Crystal  Symmetry  Case  Method  Remark  Result
Cs3IO5  Cmcm  interstitial O, in equilibrium with the phases into which the crystal would decompose  r2SCAN with HSE06 band edges  -  formation energy with Fermi level at valence band top (charge +1) 0.50 eV
chalcopyrite BeSnP2  -  Sn_{i} center, under the most favorable growth conditions for the defect  r2SCAN with HSE06 band edges  further charges may be stable  formation energy with Fermi level in mid gap 4.40 eV
trigonal BaCoOsO6  P312, No. 149  -  r2SCAN+U  -  rms displacement at 298 K (O, c) 0.105 Å; rms displacement at 298 K (O, perpendicular to c) 0.094 Å
orthorhombic Sc11Pt4Au9  Cmmm, No. 65  -  r2SCAN  -  field gradient Vzz (Pt) 20.7 ×10²¹ V/m²; field gradient's asymmetry (Pt) 0.15
tetragonal Cu3SiO4  I-42m, No. 121  -  r2SCAN  -  interband ε2 (2 eV) 1.0
trigonal LaPdSbO6  P312, No. 149  Va_{Sb} center  r2SCAN with HSE06 band edges  -  unpaired electrons (charge +3) 2
orthorhombic Ca3NbN3  Cmcm, No. 63  -  r2SCAN shifted to the HSE06 gap  -  refractive index at 589 nm 2.22
tetragonal Ti5Ga2Sn  I4/mcm, No. 140  -  r2SCAN  -  mean field temperature 336 K; Curie Weiss temperature 336 K
CuCl(110) [F-43m]/Si(110) [Fd-3m] heterojunction, lattice match 2  -  -  r2SCAN+rVV10 with HSE06 band edges  this method missed its lab check  valence offset (film less substrate) 0.02 eV
SrHgSiS4  Ama2  -  r2SCAN+rVV10  -  field gradient Vzz (Hg) -27.2 ×10²¹ V/m²; field gradient's asymmetry (Hg) 0.17
RhPd3In4  P4/mmm  -  r2SCAN  -  bulk over shear modulus 4.17; transverse sound speed 1.78 km/s; mean sound speed 2.02 km/s; Debye temperature 233 K
PtAs2(100) [Pa-3]/GeO2(110) [P4_2/mnm] heterojunction  -  -  r2SCAN+rVV10 with HSE06 band edges  -  valence offset (film less substrate) 2.44 eV; conduction offset (film less substrate) -0.67 eV
monoclinic niobium triiodide (NbI3)  C2/c, No. 15  -  r2SCAN+rVV10  -  sizes of spin moments (with spin-orbit coupling, Nb) 1.13 μB
tetragonal Sr2Ga  I4/mmm, No. 139  -  r2SCAN+rVV10  -  net moment 0.00 μB/atom
Pnma CuSbS2(001) on I4mm Pb2ZrTiO6(110) [perovskite (100)]  -  -  r2SCAN+rVV10 with HSE06 band edges  this method missed its lab check  conduction offset (film less substrate) 0.01 eV
tetragonal TaCo3In2  P4/mmm, No. 123  -  r2SCAN + spin-orbit coupling  -  orbital moments (spins along c, In) -0.002 μB; orbital moments (spins along a, In) -0.001 μB